DFT results

bare Co(0001) slab, Si atom (in SiH2; bonded to 2 H, and to 3 Co of the surface) of the adsorbed product of the step SiH2Cl* → SiH2* + Cl* (earlier: SiH2Cl2 dissociates at its bond to Cl), surface concentration Γ = 1.19 nm⁻²
functional: r2SCAN on r2SCAN+rVV10 geometries
remark: the product may have lower forms
Bader charge on Si in the ground state: 1.30 e
atoms-in-molecules (AIM) charge on Si with the core vacancy present and its charge counted: 0.22 e
Bader electrons gained by the adsorbate upon core-hole creation (overestimates the charge transfer): 1.45

TMSDMA on the clean Au(111) surface, coverage 0.86 × 10¹⁴ cm⁻², molecular state
functional: rev-vdW-DF2
remark: the same calculation in r2SCAN+rVV10 missed its lab check; the real surface's reconstruction is left out
E_ad (negative values indicate attraction to the surface): -0.80 eV

Si(OSiH3)3-OSiH3 cluster (model of SiO2) at the intermediate of its aqueous Si-O bond cleavage by water with help from NH3, 3 further explicit waters, etchant at 1 mol/L, associative path; at this point: adduct
functional: B3LYP-D4/C-PCM
length of the Si–O bond to the leaving group: 1.776 Å

low quartz (SiO2), C_Si-Ge_Si, total spin moment of 1 μB in the -1 charge state and 0 μB in the -2 charge state
functional: HISS
remark: one charge is never the lowest (negative U); the same atoms are lower as another defect; such barriers missed their lab check, and real ones can be far lower
classical electron capture barrier at charge -1 from the configuration coordinate diagram: 0.01 eV
Marcus activation energy for electron capture by the defect in charge state -1: 0.01 eV

the reaction N2H4* → NH2NH* + H* on Ru(0001) precovered with 5.9 Cl per nm², 1.02 nm² cell
functional: rev-vdW-DF2
TS N···H distance (bond cleavage): 1.52 Å
abs(ν_imag) at the TS, rigid slab: 1205 1/cm
transition-state net Bader charge of the adsorbate: -0.11 e
zero-point energy correction to the forward activation energy: -0.26 eV

amorphous In-Ga-Zn oxide (In:Ga:Zn = 1:4:1), O atom (bonded to 1 In and 2 Ga; 3.85 Å from the defect) at an O vacancy (charge +2; the missing O was bonded to 2 Ga and 1 Zn; nearest metals Zn at 2.0 Å, Ga at 2.3 Å, Ga at 2.6 Å, In at 3.0 Å and Ga at 3.7 Å)
functional: HSE06 on r2SCAN geometries
remark: such values missed their lab check; a learned potential made the glass; includes a lasting rearrangement of the glass
¹⁷O quadrupolar coupling constant C_Q: 2.90 MHz

Rh(CH2CHCH2)(CO)2* → Rh(CH2CHCH2)(CO)* + CO* on C2H5-precovered (4.0 nm⁻²) Al/Rh-terminated RhAl(110), slab cell with a surface area of 1.01 nm²
functional: harmonic transition-state theory on optB88-vdW//rev-vdW-DF2
remark: the same calculation in rev-vdW-DF2 missed its lab check on clean surfaces' barriers; may be too fast, as any rise to the separated fragments isn't counted
common logarithm of the reaction probability per surface collision from the gas phase at 300 °C, layer blocking not included: 0.0

a rearranged form of bare C54-TiSi2(001), after adsorbing 23.0 F per nm², 1.57 nm² cell
functional: r2SCAN+rVV10
remark: a rebuilt layer, which a real surface needn't reach; from a provisional projection; r2SCAN+rVV10's magnetism here may be an artefact
ICOHP_avg of unbroken back bonds to Si and Ti (pre-modification, surface Ti that bonds to 3 added F): -1.87 eV
avg. ICOHP of intact Ti–Si/Ti–Ti back bonds, after modification, surface Ti with 3 added F: -2.16 eV

O adatom on Mo(321) already carrying 7.2 Cl atoms/nm², slab cell with a surface area of 1.11 nm²
functional: rev-vdW-DF2
minimum bond length from adsorbed-species oxygen to surface molybdenum: 2.01 Å

the gas-phase protolysis GeCl4 + H2O2 → GeCl3OOH + HCl
functional: transition-state theory with Eckart tunneling on ωB97M-V//ωB97X-D3(BJ)
remark: this method missed its lab check on rates
log10 rate constant (cm3 molecule-1 s-1, 100 °C, high-P limit): -27.1
log10 rate constant (cm3 molecule-1 s-1, 200 °C, high-P limit): -24.2
log10 rate constant (cm3 molecule-1 s-1, 300 °C, high-P limit): -22.3
log10 rate constant (cm3 molecule-1 s-1, 400 °C, high-P limit): -21.0

amorphous In-Ga-Zn-O (In:Ga:Zn = 2:1:3), O atom (bonded to 2 Ga and 1 Zn at 1.82 to 2.00 Å), sample 5, generated by quenching, no defect introduced
functional: LAK on r2SCAN geometries
remark: such values missed their lab check; a learned potential made the glass
¹⁷O quadrupolar coupling constant C_Q: 4.01 MHz

bare GaN(10-10), ordered monolayer of the carboxylic acid C7H6O2 (R-COOH → RCOO* + H*, R = phenyl, H* on a surface anion), 2.43 molecules per nm², 2 per cell
functional: rev-vdW-DF2
remark: this kind of calculation missed its lab check
adlayer thickness from the outermost atom of the uncoated surface to that of the adsorbates, disregarding hydrogen: 5.0 Å